Li substituting for Au (11-fold site) in MgAu7Al2 (space group Fmmm) (1 in 21) was studied in PET-OMat-S (machine-learned potential), where its ΔE_sub equals -0.2 eV.